First-principles data

| crystal | case | method | remark | Hf 4f binding energy relative to gas-phase HfF₄ (solid referenced to the Fermi level, gas to the vacuum level) [eV] |
|---|---|---|---|---|
| TiN(001)/a-HfO₂/TiN(001) stack with 5.2 extra O atoms per nm² | Hf atom (bonded to 7 O at 2.04 to 2.25 Å; 3.4 Å into the amorphous HfO2 from the electrode's outer plane) in a stack | r²SCAN ΔSCF | atoms' shifts narrowly missed their lab check; one small model of the interface; the stack has a lower, rebuilt form; the oxide's binding energies are probably too high | -8.87 |